Calculated properties

formula; space group; system; functional; B0 [GPa]; measured
Ba4Bi2O9; P-1; -; DFT-r2SCAN; 72; -
antiperovskite INa3O; -; -; DFT-r2SCAN; 34; -
Zn2TeSe; R3m; -; r2SCAN+rVV10; 59; -
RbDy2CuSe4; Cmcm; -; DFT-r2SCAN; 50; -
tetragonal perovskite O3PbV; -; -; r2SCAN+U; 65; -
CoTcTi2; Fm-3m; -; DFT-r2SCAN; 189; -
TiV3; Fm-3m; -; DFT-r2SCAN; 99; -
BaMnS4Sn; Fdd2; -; r2SCAN+rVV10; 37; -
CFe2Gd2P2; C2/m; -; DFT-r2SCAN; 95; -
Lu2Se2S; Immm; -; r2SCAN+rVV10; 54; -
Mg2NiPr; Cmcm; -; DFT-r2SCAN; 56; -
Li4WO5; I4; -; DFT-r2SCAN; 77; -
F6GaLiTl2; Fm-3m; -; DFT-r2SCAN; 53; -
orthorhombic dicalcium silicide; -; -; DFT-r2SCAN; 39; -
AgAlSnS4; I-4; -; DFT-r2SCAN; 36; -
CuPt2Sn; P4/mmm; -; DFT-r2SCAN; 194; -
PdAu; R-3m; -; DFT-r2SCAN; 170; -
TaMn; Pm-3m; -; DFT-r2SCAN; 254; -
InLa12Ni5; Immm; ISPIN = 1; DFT-r2SCAN; 39; -
NbO8V3; Cm; -; r2SCAN+U; 166; -
GaMg; I4_1/a; -; DFT-r2SCAN; 57; -
Co3Sn2S2; R-3m; -; DFT-r2SCAN; 113; -
zinc-blende BeSe; F-43m; -; DFT-r2SCAN; 80; bulk modulus 92.2 GPa
AgTe2; C2/m; -; r2SCAN+rVV10; 47; -
Mn4P3Zr2; P-62m; -; DFT-r2SCAN; 150; -
B2Li2Se5; C2/c; -; DFT-r2SCAN; 46; -
Ga2Ge2O8Sr; P2_1/c; -; r2SCAN+rVV10; 71; -
Ca5Se8Y3; R-3m; -; r2SCAN+rVV10; 65; -
SSb; P-3m1; -; r2SCAN+rVV10; 34; -
SrGa4O7; C2/c; -; DFT-r2SCAN; 102; -
MoO6Sc2; P4_2/mnm; -; DFT-r2SCAN; 196; -
NaSbTe2; R-3m; -; DFT-r2SCAN; 31; -